silicon carbide (SiC) (P63mc, #186), 4H, (0001)[2-1-10] shear, all other stress components relaxed
functional: GGA-PBEsol
remark: not checked against measurements
engineering shear strain γ at the ideal shear strength: 29.9 %

gold (Au) (Fm-3m, #225), fully relaxed (001)[110] shear deformation
functional: r²SCAN
remark: not checked against measurements; in r2SCAN an instability sets in before the peak
engineering shear strain γ at the ideal shear strength: 14 %